We ran r2SCAN on λ-Ta2O5 [Pbam] and found that its K0 is 202 GPa.
When rhombohedral ordered SrGa0.5Al0.5 [R3m] is calculated with r²SCAN+rVV10, the theoretical band gap Eg is 0.00 eV.
When rhombohedral NdYC [R-3m] is calculated with rev-vdW-DF2, the sliding barrier ΔE_slide (larger value if there are two inequivalent gaps) is 8.15 meV Å⁻².
When AgZn6AlTe2S6 [Cm] is calculated with r2SCAN, the volume is 22.0 A^3/atom.
We ran r²SCAN+rVV10 on tetragonal RbPd2Te2 [I4/mmm] and found that its net spin moment is 0.00 μ_B/atom.
When orthorhombic CsLi2NbS4 [Ama2] is calculated with r2SCAN, the volume is 28.8 A^3/atom.
We ran r2SCAN on hexagonal CsNb6W3Si18N36 [P-6m2] and found that its shear modulus of elasticity is 42 GPa and its E is 106 GPa.
We ran r2SCAN on monoclinic Cu2Ta4O11 [C2/c] and found that its volumetric mass density is 8.18 g/cc, its E_compound − E_competing phases is 34 meV/atom and its cohesive energy of the solid is 6.77 eV atom⁻¹.
We ran r2SCAN on monoclinic Ni4TaW3O16 [P2] (remark: the magnetic order is undecided) and found that its highest magnetic moment on any atom is 1.49 μ_B, its saturation magnetization is 0.32 T, its magnitude of the spin polarisation of the Fermi-level density of states is 74 % and its energy by which FM order is favored over the best competing order is 0.0 meV per magnetic atom.
We ran r2SCAN on chalcopyrite CdSiAs2 and found that its K0 is 68 GPa.
We ran HSE06 on orthorhombic PbTcO3 [Imma] and found that its theoretical band gap Eg is 2.49 eV.
We ran r2SCAN on monoclinic Fe10Pt17Al3 [P2/m] and found that its E_compound − E_competing phases is 56 meV/atom and its N(EF) is 0.43 per eV per atom.
We ran r2SCAN on orthorhombic Sr9Mg4Sb9 [Pbam] and found that its volume is 33.7 A^3/atom.
When triclinic Ba6Cm2Mo3O18 [P-1] is calculated with r²SCAN+U (remark: the magnetic order is undecided), the highest magnetic moment on any atom is 6.22 μ_B, the saturation magnetization is 0.36 T and the energy by which FM order is favored over the best competing order is 0.0 meV per magnetic atom.
When triclinic LiHgAl3Si3O12 [P-1] is calculated with r2SCAN, the theoretical band gap Eg is 3.13 eV.
When tetragonal Co3RuPd2 [P4mm] is calculated with r2SCAN, the shear modulus of elasticity is 79 GPa and the E is 210 GPa.
When cristobalite-type PON [I212121] is calculated with r2SCAN, the shear modulus of elasticity is 60 GPa and the E is 133 GPa.
When orthorhombic KPtCu [Imma] is calculated with r²SCAN+rVV10, the net spin moment is 0.00 μ_B/atom.
When triclinic Bi23MoAs8Te24 [P1] is calculated with r²SCAN+rVV10, the volume is 33.3 A^3/atom.
When tetragonal Y2Ru3Si3 [P4/nmm] is calculated with r²SCAN, for its lowest face, the surface energy is 0.78 J m⁻² and the workfunction ϕ is 2.59 eV.
We ran HSE06 on orthorhombic Al2GeO5 [Pnma] and found that its theoretical band gap Eg is 5.79 eV.
When monoclinic AgCd26Se26At [Cm] is calculated with HSEsol, the net spin moment is 0.00 μ_B/atom.
We ran r2SCAN on LaPd3Si [P4mm] and found that its shear modulus of elasticity is 34 GPa and its E is 94 GPa.
We ran r2SCAN on the monoclinic Na2Ba3Ca5B6N12(100) surface [P2/m] (remark: may be polar) and found that its surface energy is 1.10 J m⁻².